Simulation summary

At the HSE06@PBE level, the (100) surface of LiBeAs (P4/nmm) (9.4 Å film) shows a theoretical smallest direct gap of 2.041 eV.

According to HSE06@PBE, trigonal AlYO3 (aluminum yttrium oxide) (#156) has a theoretical smallest direct gap of 5.044 eV.